First-principles data

According to r2SCAN with semicore states, an O atom (bonded to 2 In and 1 Ga at 1.84 to 2.12 Å) in amorphous InGaZnO4 (defect-free, quenched sample 6) (remark: such values missed their lab check; a learned potential made the glass) has an oxygen-17 quadrupolar coupling C_Q of 4.24 MHz.